Simulation summary

Within r2SCAN+rVV10, Pmmn Cu3Ge(100) on Fm-3m Pb(110), fit 2 is found to have a work of separation (WoS) of 1.23 J m-2, a shortest interatomic distance across the interface of 2.64 Å and a work function of Cu3Ge minus that of Pb of 1.07 eV. Within r2SCAN+rVV10, the rhombohedral Al2O3(0001)/RuTe2(111) interface is found to have a work of separation (WoS) of 0.663 J m-2, a shortest interatomic distance across the interface of 2.72 Å and a potential step due to the interface dipole of 0.523 eV. Within r2SCAN+rVV10, F-43m InSb(110) on I-42d AgInTe2(110) is found to have a work of separation (WoS) of 0.916 J m-2, a shortest interatomic distance across the interface of 2.69 Å and a potential step due to the interface dipole of -0.256 eV. Fd-3m LaRu2(111) on P3121 AlPO4(0001) was studied in r2SCAN+rVV10 (remark: this method failed a lab check: work of separation), where its work of separation (WoS) equals 2.72 J m-2. the Cd(0001)/ZrW2(111) interface, coincidence cell 2 was studied in r2SCAN+rVV10, where its work of separation (WoS) equals 3.12 J m-2, its shortest interatomic distance across the interface equals 2.83 Å and its work function of Cd minus that of ZrW2 equals -1.20 eV. Pnma NiSi(011) on P21/c Ba3P14(010) was studied in r2SCAN+rVV10 (remark: this method failed a lab check: work of separation), where its work of separation (WoS) equals 0.994 J m-2. Within r2SCAN+rVV10, Pm-3m YAg(110) on Ia-3 La2O3(110) (remark: this method failed a lab check: work of separation) is found to have a work of separation (WoS) of 1.55 J m-2. the NbAu2(11-20)/Hf3Al3C5(0001) interface was studied in r2SCAN+rVV10, where its work of separation (WoS) equals 3.63 J m-2, its shortest interatomic distance across the interface equals 2.43 Å and its work function of NbAu2 minus that of Hf3Al3C5 equals 1.67 eV. Within r2SCAN+rVV10, P-3m1 BaMg2Bi2(10-11) on P63/mmc MoTe2(0001), fit 2 is found to have a work of separation (WoS) of 0.390 J m-2, a shortest interatomic distance across the interface of 2.98 Å and a potential step due to the interface dipole of -0.396 eV. Within r2SCAN+rVV10, the AgBr(100)/CuInSe2(110) interface, coincidence cell 2 is found to have a work of separation (WoS) of 0.516 J m-2, a shortest interatomic distance across the interface of 2.69 Å and a potential step due to the interface dipole of -0.0183 eV. the CaS(100)/Si(110) interface, coincidence cell 4 was studied in r2SCAN+rVV10, where its work of separation (WoS) equals 0.578 J m-2, its shortest interatomic distance across the interface equals 2.39 Å and its potential step due to the interface dipole equals -2.18 eV. the SrHCl(101)/TaON(111) interface was studied in r2SCAN+rVV10, where its work of separation (WoS) equals 0.810 J m-2, its shortest interatomic distance across the interface equals 1.90 Å and its potential step due to the interface dipole equals -0.162 eV. Within r2SCAN+rVV10, the LaAsTe(100)/PbF2(111) interface is found to have a work of separation (WoS) of 0.583 J m-2, a shortest interatomic distance across the interface of 2.40 Å and a potential step due to the interface dipole of -0.133 eV. the TaC(100)/Ru(0001) interface, coincidence cell 4 was studied in r2SCAN+rVV10, where its work of separation (WoS) equals 3.52 J m-2, its shortest interatomic distance across the interface equals 2.07 Å and its work function of TaC minus that of Ru equals -1.42 eV. P42/nmc Nb4O5(100) on P213 RuSi(110) was studied in r2SCAN+rVV10 (remark: this method failed a lab check: work of separation), where its work of separation (WoS) equals 4.01 J m-2. the Si3Ge(110) [diamond structure (100)]/tetragonal BaTiO3(100) interface was studied in r2SCAN+rVV10, where its work of separation (WoS) equals 1.73 J m-2, its shortest interatomic distance across the interface equals 1.65 Å and its potential step due to the interface dipole equals 0.305 eV.